First-principles data

* pristine Cu(111), inhibitor layer of trimethylamine (bound by NMe3 → C3H8N* + ½ H2), 1.48 nm² cell: r2SCAN+rVV10 (remark: this method missed its lab check on layers' densities and losses; this layer may not form) reaction energy per added molecule (from 0 to 0.7 per nm²) -0.06 eV, reaction energy per added molecule (from 0.7 to 1.3 per nm²) 0.02 eV, reaction energy per added molecule (from 1.3 to 2 per nm²) 0.06 eV
* bare Mo(110), inhibitor layer of aniline (bound by aniline → C6H6N* + ½ H2), 1.54 nm² cell: r2SCAN+rVV10 (remark: this method missed its lab check on layers' densities and losses) reaction energy per added molecule (from 0 to 0.7 per nm²) -3.31 eV, reaction energy per added molecule (from 0.7 to 1.3 per nm²) -2.92 eV, reaction energy per added molecule (from 1.3 to 2 per nm²) -3.00 eV, reaction energy per added molecule (from 2 to 2.6 per nm²) -2.82 eV, reaction energy per added molecule (from 2.6 to 3.3 per nm²) 0.28 eV
* clean monoclinic HfO2(001), ordered monolayer of the carboxylic acid C11H5F17O2 (R-COOH → RCOO* + H*, R = 1H,1H,2H,2H-perfluorodecyl, H* on a surface anion): optB88-vdW on rev-vdW-DF2 geometries (remark: not checked against measurements; a small difference, which magnifies errors; at one density or more, includes a rearrangement of the surface) reaction energy per added molecule (on going from 1.90 to 2.53 per nm², negative if favourable) -3.2 eV, reaction energy per added molecule (on going from 2.53 to 3.79 per nm², negative if favourable) -3.3 eV
* pristine W(110), inhibitor layer of diethyl sulfide (bound by Et2S → C2H5S* + C2H5*), 1.48 nm² cell: r2SCAN+rVV10 (remark: this method missed its lab check on layers' densities and losses) reaction energy per added molecule (from 0 to 0.7 per nm²) -3.65 eV, reaction energy per added molecule (from 0.7 to 1.3 per nm²) -3.65 eV, reaction energy per added molecule (from 1.3 to 2 per nm²) -3.35 eV, reaction energy per added molecule (from 2 to 2.7 per nm²) -2.54 eV, reaction energy per added molecule (from 2.7 to 3.4 per nm²) -0.93 eV
* a-SiO2 with a surface OH coverage of 4.1 per nm², inhibitor layer of FC6H4NH2 (bound by FC6H4NH2 + OH* → C6H5NF* + H2O), 1.45 nm² cell: HSE06-D3(BJ)//r2SCAN+rVV10 (remark: r2SCAN+rVV10 missed its lab check on layers' densities and losses; one patch of a glass that a learned potential made; the full layer is unfavourable at 200 °C and 100 Pa; the slab has a lower form; this layer may not form) reaction energy per added molecule (from 2.8 to 3.4 per nm²) 0.19 eV, reaction energy per added molecule (from 3.4 to 4.1 per nm²) 0.85 eV
* alpha-phase Al2O3 with a clean exposed (0001) plane, ordered monolayer of the carboxylic acid C13H10O2 (R-COOH → RCOO* + H*, R = biphenyl-4-yl, H* on a surface anion): rev-vdW-DF2 (remark: not checked against measurements; a small difference, which magnifies errors) reaction energy per added molecule (on going from 2.56 to 3.41 per nm², negative if favourable) -3.5 eV, reaction energy per added molecule (on going from 3.41 to 5.11 per nm², negative if favourable) -2.5 eV